Relaxed structures from a DFT study of a free-standing (111) film of 6 cation layers cut from polar orthorhombic (Pca21) ZrO2; polar axis c, 1×2 cell, with 2 × (OH⁻ added on the positive face and H⁺ added on the negative face), doped with 2 Y for Zr and 1 O vacancy per 92 Å² cell

They can include metastable forms, forms that only their symmetry keeps from distorting, and reference structures, such as a clean host or a free molecule. Many lattices were held, and may come from another functional. Learned potentials proposed many of the starting structures, and made any amorphous part.

A film (4 H, 97 O, 2 Y and 46 Zr atoms), relaxed in r2SCAN+rVV10:
149
Lattice="7.1749 0 0 7.1432 12.7555 0 0 0 33.1" pbc="T T F"
H 9.415 10.339 6.989
H 8.536 12.465 7.558
O 9.282 10.964 7.707
O 0.761 0.232 8.108
O 4.8 6.475 8.17
O 12.326 11.859 8.236
O 3.407 2.562 8.305
O 8.628 5.857 8.331
O 7.157 8.932 8.501
O 7.087 2.716 8.762
Y 3.492 4.871 8.906
O 10.522 8.861 9.024
Zr 7.024 11.113 9.026
Y 5.236 1.332 9.052
Zr 1.799 1.777 9.189
Zr 5.377 7.981 9.218
Zr 8.756 7.712 9.303
Zr 10.769 10.978 9.298
Zr 7.281 4.656 9.482
O 3.302 0.25 9.785
O 6.943 6.688 10.017
O 9.049 3.735 10.106
O 5.283 4.381 10.089
O 12.65 10.095 10.075
O 8.623 10.937 10.241
O 13.644 12.754 10.38
O 10.021 6.495 10.455
O 1.577 1.446 11.239
O 4.602 2.036 11.179
O 8.213 8.447 11.226
O 5.12 7.817 11.295
O 10.798 11.012 11.518
O 7.268 4.653 11.622
Zr 3.461 0.447 11.952
Zr 5.342 3.698 12.083
Zr 7.018 6.853 12.11
Zr 8.921 10.124 12.146
Zr 8.861 3.357 12.239
Zr 12.391 9.762 12.214
Zr 7.146 0.235 12.266
O 3.366 4.508 12.331
Zr 10.731 6.644 12.329
O 6.9 10.882 12.42
O 6.948 2.3 12.823
O 10.517 8.703 12.863
O 5.428 5.788 12.987
O 9.015 12.189 12.975
O 5.135 0.145 13.085
O 8.731 6.555 13.147
O 2.851 2.008 13.381
O 6.389 8.416 13.417
O 5.151 3.454 14.231
O 8.228 4.062 14.18
O 11.747 10.465 14.177
O 8.712 9.846 14.254
O 7.221 0.291 14.561
O 10.806 6.666 14.588
Zr 7.016 2.469 14.968
Zr 10.589 8.864 14.997
Zr 8.936 5.736 15.109
Zr 12.499 12.12 15.078
Zr 5.224 5.382 15.173
Zr 8.787 11.787 15.171
O 3.346 0.141 15.314
Zr 3.554 2.272 15.27
O 6.92 6.515 15.29
Zr 7.131 8.662 15.299
O 3.35 4.323 15.825
O 6.909 10.709 15.823
O 5.422 1.447 15.945
O 8.994 7.822 15.961
O 1.541 2.176 16.077
O 5.114 8.571 16.094
O 6.421 4.043 16.353
O 9.971 10.427 16.366
O 4.623 6.083 17.147
O 8.18 12.469 17.144
O 8.72 5.491 17.208
O 12.288 11.87 17.198
O 3.618 2.301 17.538
O 7.189 8.679 17.544
Zr 3.419 4.492 17.961
Zr 6.985 10.877 17.958
Zr 5.217 1.036 18.126
Zr 1.746 1.389 18.056
Zr 8.792 7.415 18.14
Zr 5.316 7.763 18.064
Zr 7.121 4.291 18.241
Zr 10.695 10.674 18.242
O 6.916 2.155 18.267
O 10.489 8.533 18.272
O 6.912 6.344 18.791
O 10.481 12.724 18.786
O 8.986 3.476 18.916
O 12.558 9.856 18.919
O 5.115 4.183 19.048
O 8.683 10.566 19.049
O 10.008 6.075 19.315
O 13.571 12.453 19.313
O 4.629 1.703 20.111
O 8.2 8.081 20.115
O 1.564 1.156 20.188
O 5.137 7.533 20.191
O 7.18 4.323 20.505
O 10.751 10.704 20.505
Zr 3.411 0.143 20.905
Zr 6.983 6.519 20.909
Zr 5.322 3.378 21.031
Zr 8.894 9.761 21.031
Zr 8.772 3.086 21.151
O 3.317 4.173 21.229
Zr 10.707 6.339 21.191
Zr 12.343 9.465 21.151
O 6.888 10.553 21.232
Zr 14.278 12.718 21.188
O 6.899 1.976 21.763
O 10.471 8.355 21.763
O 5.378 5.499 21.868
O 8.949 11.879 21.867
O 8.702 6.144 21.982
O 12.272 12.523 21.981
O 2.871 1.712 22.308
O 6.442 8.09 22.31
O 5.135 3.209 23.133
O 8.148 3.738 23.095
O 8.707 9.588 23.132
O 11.718 10.117 23.094
O 0.026 0.011 23.464
O 3.598 6.389 23.465
Zr 8.864 5.501 23.928
Zr 12.435 11.88 23.926
Zr 6.978 2.121 23.97
Zr 5.11 5.039 23.985
Zr 10.549 8.499 23.97
Zr 8.681 11.418 23.983
Zr 3.372 2.02 24.213
Zr 6.944 8.399 24.214
O 6.834 6.083 24.275
O 10.406 12.461 24.274
O 5.24 1.137 24.719
O 3.234 4.166 24.701
O 8.812 7.515 24.719
O 6.806 10.544 24.701
O 1.513 1.788 24.959
O 5.085 8.167 24.959
O 6.223 3.669 25.344
O 9.794 10.048 25.343
H 6.721 3.96 26.111
H 10.292 10.339 26.11
